Computed values

Within r2SCAN+rVV10, the reaction Si-CH3 + CH3OH → Si-OCH3 + CH4 of one molecule with one Si-CH3 bond in Si36N22C28H54 model of a-SiCN:H at 39 at% H (at one 1.86 Å bond picked for a low transition state, with the attacked Si bonded to 2 N and 2 C, and the leaving C to 3 H and 1 Si at angles of 110°, 111° and 112° to the bond, with the molecule beside it, before it reacts) (remark: the glass is a bond-switching model) is found to have a Si–C distance (attacked atom to leaving atom) of 1.86 Å, a Si···O separation of the attacked centre and the guest molecule's O of 5.52 Å, a r(O_mol···H_transferred) of 0.97 Å and a leaving C–transferred H separation of 5.28 Å.